Computed values

DFT (LDA) run on Mn2SeSO8 (space group Amm2) (remark: doubtful: it includes the strain energy of another functional's geometry) finished: mixing energy relative to MnSO₄ and MnSeO₄ in the Cmcm structure = 6.418 meV per atom